Crystal  Symmetry  Theory  Result  experimental value
AgNO3  R3m  r²SCAN shifted to the HSE06 gap  refractive index at long wavelengths 1.83; electronic permittivity 3.35; refractive index at 589 nm 1.87; birefringence at long wavelengths 0.342; birefringence at 589 nm 0.378; Abbe number 26  AgNO3 (Pbca): refractive index 1.744 (293 K)
BeGa2S4  I-42m  r²SCAN shifted to the HSE06 gap  refractive index at long wavelengths 2.33; electronic permittivity 5.43; refractive index at 589 nm 2.42; birefringence at long wavelengths 0.029; birefringence at 589 nm 0.035; Abbe number 20  -
SBr3Cl  Pmn21  r²SCAN+rVV10 shifted to the HSE06 gap  refractive index at long wavelengths 2.33; electronic permittivity 5.45; refractive index at 589 nm 2.57; birefringence at long wavelengths 0.773; birefringence at 589 nm 1.053; Abbe number 6.6  -
orthorhombic Ti$_{3}$Bi$_{4}$O$_{12}$  Aea2  r²SCAN shifted to the HSE06 gap + spin-orbit coupling  refractive index at long wavelengths 2.43; electronic permittivity 5.88; refractive index at 589 nm 2.53; birefringence at long wavelengths 0.068; birefringence at 589 nm 0.082; Abbe number 19  Ti3Bi4O12 (phase not stated): refractive index 2.59 (single crystal)
Fe2InCl8  Cm  r²SCAN+U+rVV10 shifted to the HSE06 gap  refractive index at long wavelengths 1.92; electronic permittivity 3.70; refractive index at 589 nm 1.93; birefringence at long wavelengths 0.212; birefringence at 589 nm 0.117; onset of direct absorption at 1 per μm 1.36 eV  -
SrLaAgSe$_{3}$ (strontium lanthanum silver selenide)  P2$_{1}$/m  r²SCAN+rVV10 shifted to the HSE06 gap  refractive index at long wavelengths 2.55; electronic permittivity 6.48; refractive index at 589 nm 2.80; birefringence at long wavelengths 0.081; birefringence at 589 nm 0.140; onset of direct absorption at 1 per μm 2.05 eV  -
C16H12N2S3  P-1  r²SCAN+rVV10 shifted to the HSE06 gap  refractive index at long wavelengths 1.91; electronic permittivity 3.63; refractive index at 589 nm 1.97; birefringence at long wavelengths 0.379; birefringence at 589 nm 0.435; Abbe number 19  -
C$_{12}$H$_{12}$F$_{5}$NO$_{4}$Ti  P$\bar{1}$  r²SCAN+rVV10 shifted to the HSE06 gap  refractive index at long wavelengths 1.72; electronic permittivity 2.95; refractive index at 589 nm 1.75; birefringence at long wavelengths 0.185; birefringence at 589 nm 0.209; Abbe number 28  -
RbNF$_{6}$  R$\bar{3}$  r²SCAN shifted to the HSE06 gap  refractive index at long wavelengths 1.55; electronic permittivity 2.39; refractive index at 589 nm 1.56; birefringence at long wavelengths 0.001; birefringence at 589 nm 0.001; Abbe number 51  -
natrolite (Na$_{2}$Al$_{2}$Si$_{3}$O$_{10}$·2H$_{2}$O)  -  r²SCAN shifted to the HSE06 gap  refractive index at long wavelengths 1.47; electronic permittivity 2.17; refractive index at 589 nm 1.48; birefringence at long wavelengths 0.007; birefringence at 589 nm 0.007; Abbe number 79  refractive index 1.49 (natrolite, at 589 nm, single value), size of the birefringence 0.012 (natrolite, at 589 nm, approximate)
Cs$_{2}$Ag$_{2}$CdCl$_{6}$ (cesium silver cadmium chloride)  R$\bar{3}$m  r²SCAN+rVV10 shifted to the HSE06 gap  refractive index at long wavelengths 1.78; electronic permittivity 3.19; refractive index at 589 nm 1.83; birefringence at long wavelengths 0.041; birefringence at 589 nm 0.052; Abbe number 25  -
Bi$_{2}$CrO$_{6}$ (bismuth chromium oxide)  Aea2  r²SCAN shifted to the HSE06 gap  refractive index at long wavelengths 2.53; electronic permittivity 6.40; refractive index at 589 nm 2.76; birefringence at long wavelengths 0.111; birefringence at 589 nm 0.217; onset of direct absorption at 1 per μm 2.72 eV  -
TcPbO$_{4}$F  C2/m  r²SCAN+rVV10 shifted to the HSE06 gap  refractive index at long wavelengths 1.99; electronic permittivity 3.98; refractive index at 589 nm 2.08; birefringence at long wavelengths 0.047; birefringence at 589 nm 0.061; Abbe number 15  -
C$_{14}$H$_{13}$IN$_{2}$PdS  P$\bar{1}$  r²SCAN+rVV10 shifted to the HSE06 gap  refractive index at long wavelengths 2.09; electronic permittivity 4.37; refractive index at 589 nm 2.41; birefringence at long wavelengths 0.736; birefringence at 589 nm 1.231; onset of direct absorption at 1 per μm 2.31 eV  -
Rb$_{2}$CaCuCl$_{5}$ (rubidium calcium copper chloride)  Cmc2$_{1}$  r²SCAN+rVV10 shifted to the HSE06 gap  refractive index at long wavelengths 1.67; electronic permittivity 2.78; refractive index at 589 nm 1.69; birefringence at long wavelengths 0.030; birefringence at 589 nm 0.036; Abbe number 42  -
Tl2TcBrCl6  P1  r²SCAN+rVV10 shifted to the HSE06 gap  refractive index at long wavelengths 2.27; electronic permittivity 5.17; refractive index at 589 nm 2.44; birefringence at long wavelengths 0.120; birefringence at 589 nm 0.847; onset of direct absorption at 1 per μm 1.79 eV  -